First-principles data

formula  space group  case  functional  remark  result  measured
Ag$_5$O$_6$Pb$_2$  P$\bar{3}$1m, #162  neutral vacant Ag site (3-fold site), 26-atom supercell, elemental reference states  LDA  doubtful: it includes the strain energy of another functional's geometry  E$_f$ 0.68 eV  -
cubic BaO$_3$Zr  Pm$\bar{3}$m, #221  neutral interstitial Ar atom, supercell of 40 atoms  HSE06  -  calculated widest band gap in the vicinity of the Fermi level 4.216 eV; calculated gap between the highest occupied and lowest unoccupied levels 4.216 eV  undoped BaO3Zr (cubic perovskite, Pm-3m): band gap = 5.3 eV
Ge$_3$MoSi$_3$W$_2$  Fmm2, #42  Zn substituting for Si (next to 1 Ge, 4 Mo, 4 Si and 1 W), site fraction 1/12  HSE06  -  energy of substitution 1.34 eV  -
CHf$_3$N$_4$Zr$_2$  I4/mmm, #139  -  PET-OMAD-S (machine-learned potential)  -  elastic constant C$_{44}$ 115.6 GPa; Poisson's ratio (Hill) 0.249; polycrystalline P-wave velocity 6.377 km s⁻¹; S-wave velocity of the polycrystalline material 3.688 km s⁻¹; Debye characteristic temperature from elastic data 536.8 K  -
Br$_3$Cu$_2$HgI  Cm, #8  neutral antisite Br on the I sublattice, 35-atom supercell, elemental reference states  PBEsol  -  E$_f$ -0.09 eV  -
ThZn$_4$  I4/mmm, #139  -  r2SCAN  -  formation energy per atom -0.33 eV atom⁻¹  -
CsCl-type RuV  -  (110) facet, t$_{film}$ = 16.8 Å  r2SCAN  -  calculated E$_g$ 0.00 eV  bulk RuV (CsCl type, Pm-3m): band gap = 0 eV (a metal, no gap)
Al$_6$CoRh$_3$Ru$_2$  I4/mmm, #139  -  HSE06  doubtful  N(E) within ~0.4 eV of E$_F$ 0.192 states/eV per atom  -